r2SCAN with a full core hole run on amorphous InGaZnO4 of low density (4.75 g/cm³), O atom (neighbours In at 2.08 Å (which has 5 O), In at 2.16 Å (6 O), In at 2.17 Å (5 O)), defect-free, quenched sample 5, 1 eV broadening, energy scale calibrated to ZnO's measured peak (remark: not checked against measurements; a learned potential made the glass) finished: peak cross-section of the O K-edge absorption (1st of 3 peaks) = 0.96 Mb, peak cross-section of the O K-edge absorption (2nd of 3 peaks) = 0.52 Mb, peak cross-section of the O K-edge absorption (3rd of 3 peaks) = 0.68 Mb
r2SCAN with a full core hole run on amorphous Ga-Zn oxide (Ga:Zn = 1:1), O atom (neighbours Ga at 1.92 Å (which has 4 O), Ga at 1.95 Å (4 O), Ga at 1.98 Å (4 O), Zn at 2.22 Å (4 O)), defect-free, quenched sample 5, 1 eV broadening, energy scale calibrated to ZnO's measured peak (remark: not checked against measurements; a learned potential made the glass) finished: peak cross-section of the O K-edge absorption (1st of 2 peaks) = 1.72 Mb, peak cross-section of the O K-edge absorption (2nd of 2 peaks) = 0.94 Mb
r2SCAN with half a core hole run on amorphous In-Zn oxide (In:Zn = 5:1), O atom (neighbours In at 2.11 Å (which has 5 O), In at 2.13 Å (6 O), In at 2.30 Å (5 O), In at 2.38 Å (6 O); 1.7 Å from the defect) at an O vacancy (charge +2; the missing O was bonded to 3 In; nearest metals In at 2.0 Å, In at 2.3 Å, In at 2.7 Å, In at 3.2 Å and In at 3.3 Å), 1 eV broadening, energy scale calibrated to ZnO's measured peak (remark: not checked against measurements; a learned potential made the glass) finished: peak cross-section of the O K-edge absorption (1st of 3 peaks) = 1.36 Mb, peak cross-section of the O K-edge absorption (2nd of 3 peaks) = 0.81 Mb, peak cross-section of the O K-edge absorption (3rd of 3 peaks) = 0.73 Mb
LAK with a full core hole on r2SCAN geometries run on a-Ga-Zn-O (cation ratio Ga:Zn = 1:5), O atom (neighbours Zn at 1.93 Å (which has 4 O), Zn at 1.97 Å (4 O), Zn at 2.02 Å (4 O), Zn at 2.05 Å (4 O)), no defects, quench #2, broadening = 1 eV, energy calibrated to expt. ZnO peak (remark: not checked against measurements; a learned potential made the glass) finished: peak cross-section of the O K-edge absorption (1st of 2 peaks) = 1.26 Mb, peak cross-section of the O K-edge absorption (2nd of 2 peaks) = 0.40 Mb
r2SCAN with a full core hole run on a-In-Zn-O (cation ratio In:Zn = 1:2), O atom (neighbours Zn at 1.93 Å (which has 4 O), Zn at 1.96 Å (4 O), In at 2.17 Å (6 O), In at 2.35 Å (6 O)), no defects, quench #3, broadening = 1 eV, energy calibrated to expt. ZnO peak (remark: not checked against measurements; a learned potential made the glass) finished: peak cross-section of the O K-edge absorption (1st of 4 peaks) = 0.90 Mb, peak cross-section of the O K-edge absorption (2nd of 4 peaks) = 0.90 Mb, peak cross-section of the O K-edge absorption (3rd of 4 peaks) = 0.75 Mb, peak cross-section of the O K-edge absorption (4th of 4 peaks) = 0.45 Mb
r2SCAN with a full core hole run on a-Ga-Zn-O (cation ratio Ga:Zn = 1:2), O atom (neighbours Ga at 1.85 Å (which has 4 O), Zn at 1.93 Å (4 O), Zn at 1.94 Å (4 O)), no defects, quench #7, broadening = 1 eV, energy calibrated to expt. ZnO peak (remark: not checked against measurements; a learned potential made the glass) finished: peak cross-section of the O K-edge absorption (1st of 2 peaks) = 1.18 Mb, peak cross-section of the O K-edge absorption (2nd of 2 peaks) = 0.49 Mb
r2SCAN with a full core hole run on amorphous In-Ga-Zn oxide (In:Ga:Zn = 2:3:1), O atom (neighbours Ga at 1.84 Å (which has 4 O), Ga at 1.97 Å (5 O), In at 2.09 Å (6 O)), defect-free, quenched sample 8, 1 eV broadening, energy scale calibrated to ZnO's measured peak (remark: not checked against measurements; a learned potential made the glass) finished: peak cross-section of the O K-edge absorption (1st of 3 peaks) = 1.31 Mb, peak cross-section of the O K-edge absorption (2nd of 3 peaks) = 0.71 Mb, peak cross-section of the O K-edge absorption (3rd of 3 peaks) = 0.99 Mb
r2SCAN with a full core hole run on a-Ga-Zn-O (cation ratio Ga:Zn = 2:1), O atom (neighbours Ga at 1.86 Å (which has 4 O), Zn at 1.98 Å (4 O), Zn at 2.00 Å (5 O)), no defects, quench #3, broadening = 1 eV, energy calibrated to expt. ZnO peak (remark: not checked against measurements; a learned potential made the glass) finished: peak cross-section of the O K-edge absorption (1st of 4 peaks) = 0.89 Mb, peak cross-section of the O K-edge absorption (2nd of 4 peaks) = 0.88 Mb, peak cross-section of the O K-edge absorption (3rd of 4 peaks) = 0.76 Mb, peak cross-section of the O K-edge absorption (4th of 4 peaks) = 0.48 Mb
r2SCAN with half a core hole run on amorphous In-Ga-Zn-O (In:Ga:Zn = 3:1:2), O atom (neighbours Zn at 1.92 Å (which has 4 O), Ga at 2.06 Å (5 O), In at 2.11 Å (6 O), In at 2.12 Å (6 O)), no defects, quench #7, broadening = 1 eV, energy calibrated to expt. ZnO peak (remark: not checked against measurements; a learned potential made the glass) finished: peak cross-section of the O K-edge absorption (1st of 2 peaks) = 1.01 Mb, peak cross-section of the O K-edge absorption (2nd of 2 peaks) = 1.08 Mb
LAK with a full core hole on r2SCAN geometries run on amorphous In-Ga-Zn-O (In:Ga:Zn = 1:4:1), O atom (neighbours Ga at 1.83 Å (which has 4 O), Ga at 1.90 Å (4 O), Zn at 2.00 Å (4 O); 2.4 Å from the defect) at an O vacancy (charge +2; the missing O was bonded to 2 Ga and 1 Zn; nearest metals Ga at 2.3 Å, Zn at 2.4 Å, Ga at 2.6 Å, Ga at 3.5 Å and Ga at 3.6 Å), broadening width 1 eV, energies corrected to reproduce the experimental peak in ZnO (remark: not checked against measurements; a learned potential made the glass) finished: peak cross-section of the O K-edge absorption (1st of 4 peaks) = 1.07 Mb, peak cross-section of the O K-edge absorption (2nd of 4 peaks) = 0.84 Mb, peak cross-section of the O K-edge absorption (3rd of 4 peaks) = 0.44 Mb, peak cross-section of the O K-edge absorption (4th of 4 peaks) = 0.43 Mb
r2SCAN with half a core hole run on a-In-Ga-O (cation ratio In:Ga = 1:2), O atom (neighbours Ga at 2.04 Å (which has 5 O), In at 2.14 Å (5 O), In at 2.26 Å (6 O), In at 2.26 Å (5 O); 2.24 Å from the defect) at an O vacancy (charge +2; the missing O was bonded to 3 In and 1 Ga; nearest metals In at 2.3 Å, In at 2.3 Å, Ga at 2.5 Å, In at 2.9 Å and Ga at 3.6 Å), broadening width 1 eV, energies corrected to reproduce the experimental peak in ZnO (remark: not checked against measurements; a learned potential made the glass; includes a lasting rearrangement of the glass) finished: peak cross-section of the O K-edge absorption (1st of 3 peaks) = 1.48 Mb, peak cross-section of the O K-edge absorption (2nd of 3 peaks) = 0.82 Mb, peak cross-section of the O K-edge absorption (3rd of 3 peaks) = 0.46 Mb
LAK with a full core hole on r2SCAN geometries run on a-In-Zn-O (cation ratio In:Zn = 1:3), O atom (neighbours Zn at 1.97 Å (which has 4 O), Zn at 2.02 Å (4 O), Zn at 2.04 Å (4 O), In at 2.22 Å (6 O)), no defects, quench #5, broadening = 1 eV, energy calibrated to expt. ZnO peak (remark: not checked against measurements; a learned potential made the glass) finished: peak cross-section of the O K-edge absorption (1st of 2 peaks) = 1.14 Mb, peak cross-section of the O K-edge absorption (2nd of 2 peaks) = 0.42 Mb
r2SCAN with half a core hole run on a-In2O3, O atom (neighbours In at 2.06 Å (which has 5 O), In at 2.15 Å (5 O), In at 2.20 Å (5 O), In at 2.33 Å (6 O)), no defects, quench #6, broadening = 1 eV, energy calibrated to expt. ZnO peak (remark: not checked against measurements; a learned potential made the glass) finished: peak cross-section of the O K-edge absorption (1st of 2 peaks) = 1.25 Mb, peak cross-section of the O K-edge absorption (2nd of 2 peaks) = 0.82 Mb
r2SCAN with a full core hole run on amorphous In-Ga-Zn-O (In:Ga:Zn = 1:2:1), O atom (of a hydroxyl; neighbours Ga at 1.89 Å (which has 4 O), Ga at 1.97 Å (5 O); H at 0.984 Å; 0.98 Å from the defect) at interstitial H (charge +1; as a hydroxyl; nearest metals Ga at 2.3 Å, Ga at 2.4 Å, In at 2.8 Å, Ga at 2.9 Å and In at 3.0 Å), broadening width 1 eV, energies corrected to reproduce the experimental peak in ZnO (remark: not checked against measurements; a learned potential made the glass; includes a lasting rearrangement of the glass) finished: peak cross-section of the O K-edge absorption (1st of 2 peaks) = 1.79 Mb, peak cross-section of the O K-edge absorption (2nd of 2 peaks) = 0.53 Mb
r2SCAN with a full core hole run on a-In-Zn-O (cation ratio In:Zn = 2:1), O atom (neighbours Zn at 1.88 Å (which has 3 O), In at 2.04 Å (6 O), In at 2.13 Å (5 O)), no defects, quench #6, broadening = 1 eV, energy calibrated to expt. ZnO peak (remark: not checked against measurements; a learned potential made the glass) finished: peak cross-section of the O K-edge absorption (1st of 3 peaks) = 1.03 Mb, peak cross-section of the O K-edge absorption (2nd of 3 peaks) = 0.61 Mb, peak cross-section of the O K-edge absorption (3rd of 3 peaks) = 0.65 Mb
LAK with a full core hole on r2SCAN geometries run on amorphous In-Ga-Zn-O (In:Ga:Zn = 3:2:1), O atom (neighbours Ga at 1.81 Å (which has 4 O), Ga at 1.85 Å (4 O), Zn at 1.96 Å (4 O)), no defects, quench #7, broadening = 1 eV, energy calibrated to expt. ZnO peak (remark: not checked against measurements; a learned potential made the glass) finished: peak cross-section of the O K-edge absorption (1st of 2 peaks) = 1.13 Mb, peak cross-section of the O K-edge absorption (2nd of 2 peaks) = 0.36 Mb
r2SCAN with half a core hole run on a-In-Ga-O (cation ratio In:Ga = 1:5), O atom (neighbours Ga at 1.84 Å (which has 4 O), Ga at 1.89 Å (4 O), Ga at 1.95 Å (5 O); 2.71 Å from the defect) at an O vacancy (charge 0; the missing O was bonded to 3 Ga; nearest metals Ga at 1.5 Å, Ga at 1.8 Å, Ga at 2.4 Å, Ga at 2.9 Å and In at 3.6 Å), broadening width 1 eV, energies corrected to reproduce the experimental peak in ZnO (remark: not checked against measurements; a learned potential made the glass) finished: peak cross-section of the O K-edge absorption (the only peak) = 1.51 Mb
LAK with a full core hole on r2SCAN geometries run on amorphous In-Ga-Zn-O (In:Ga:Zn = 2:1:2), O atom (neighbours Ga at 1.93 Å (which has 5 O), Zn at 2.00 Å (4 O), In at 2.10 Å (5 O)), no defects, quench #7, broadening = 1 eV, energy calibrated to expt. ZnO peak (remark: not checked against measurements; a learned potential made the glass) finished: peak cross-section of the O K-edge absorption (1st of 3 peaks) = 0.89 Mb, peak cross-section of the O K-edge absorption (2nd of 3 peaks) = 0.75 Mb, peak cross-section of the O K-edge absorption (3rd of 3 peaks) = 0.54 Mb
LAK with a full core hole on r2SCAN geometries run on amorphous In-Ga-Zn-O (In:Ga:Zn = 3:1:1), O atom (of a hydroxyl; neighbours Zn at 1.96 Å (which has 4 O), Zn at 2.06 Å (4 O), In at 2.22 Å (6 O); H at 0.984 Å; 0.98 Å from the defect) at interstitial H (charge +1; as a hydroxyl; nearest metals Zn at 2.4 Å, Zn at 2.4 Å, In at 2.7 Å, In at 2.9 Å and Ga at 3.0 Å), broadening width 1 eV, energies corrected to reproduce the experimental peak in ZnO (remark: not checked against measurements; a learned potential made the glass) finished: peak cross-section of the O K-edge absorption (1st of 3 peaks) = 1.06 Mb, peak cross-section of the O K-edge absorption (2nd of 3 peaks) = 1.54 Mb, peak cross-section of the O K-edge absorption (3rd of 3 peaks) = 0.46 Mb
r2SCAN with half a core hole run on a-In-Zn-O (cation ratio In:Zn = 1:5), O atom (of a hydroxyl; neighbours Zn at 1.97 Å (which has 5 O), Zn at 2.03 Å (5 O), Zn at 2.10 Å (5 O); H at 0.969 Å; 0.97 Å from the defect) at interstitial H (charge +1; as a hydroxyl; nearest metals Zn at 2.4 Å, Zn at 2.5 Å, Zn at 2.6 Å, Zn at 2.6 Å and Zn at 2.7 Å), broadening width 1 eV, energies corrected to reproduce the experimental peak in ZnO (remark: not checked against measurements; a learned potential made the glass; includes a lasting rearrangement of the glass) finished: peak cross-section of the O K-edge absorption (the only peak) = 1.60 Mb
r2SCAN with a full core hole run on amorphous In-Ga-Zn-O (In:Ga:Zn = 5:1:6), O atom (neighbours Zn at 2.01 Å (which has 4 O), Zn at 2.03 Å (4 O), In at 2.04 Å (5 O), In at 2.18 Å (6 O)), no defects, quench #7, broadening = 1 eV, energy calibrated to expt. ZnO peak (remark: not checked against measurements; a learned potential made the glass) finished: peak cross-section of the O K-edge absorption (1st of 3 peaks) = 0.99 Mb, peak cross-section of the O K-edge absorption (2nd of 3 peaks) = 0.68 Mb, peak cross-section of the O K-edge absorption (3rd of 3 peaks) = 0.48 Mb
r2SCAN with half a core hole run on amorphous In-Ga-Zn oxide (In:Ga:Zn = 1:1:4), O atom (neighbours Ga at 1.86 Å (which has 4 O), Zn at 2.07 Å (5 O), Zn at 2.09 Å (4 O), In at 2.25 Å (5 O)), defect-free, quenched sample 5, 1 eV broadening, energy scale calibrated to ZnO's measured peak (remark: not checked against measurements; a learned potential made the glass) finished: peak cross-section of the O K-edge absorption (1st of 4 peaks) = 1.02 Mb, peak cross-section of the O K-edge absorption (2nd of 4 peaks) = 0.90 Mb, peak cross-section of the O K-edge absorption (3rd of 4 peaks) = 0.85 Mb, peak cross-section of the O K-edge absorption (4th of 4 peaks) = 0.44 Mb
r2SCAN with half a core hole run on amorphous In-Ga oxide (In:Ga = 1:1), O atom (neighbours Ga at 1.91 Å (which has 5 O), In at 2.09 Å (6 O), In at 2.11 Å (5 O)), defect-free, quenched sample 5, 1 eV broadening, energy scale calibrated to ZnO's measured peak (remark: not checked against measurements; a learned potential made the glass) finished: peak cross-section of the O K-edge absorption (1st of 2 peaks) = 1.07 Mb, peak cross-section of the O K-edge absorption (2nd of 2 peaks) = 1.07 Mb
LAK with a full core hole on r2SCAN geometries run on amorphous In-Ga oxide (In:Ga = 3:1), O atom (of a hydroxyl; neighbours In at 2.29 Å (which has 6 O), In at 2.40 Å (6 O), In at 2.44 Å (6 O); H at 0.981 Å; 0.98 Å from the defect) at interstitial H (charge +1; as a hydroxyl; nearest metals In at 2.5 Å, In at 2.7 Å, In at 2.9 Å, In at 3.2 Å and In at 3.3 Å), 1 eV broadening, energy scale calibrated to ZnO's measured peak (remark: not checked against measurements; a learned potential made the glass) finished: peak cross-section of the O K-edge absorption (1st of 2 peaks) = 1.32 Mb, peak cross-section of the O K-edge absorption (2nd of 2 peaks) = 1.05 Mb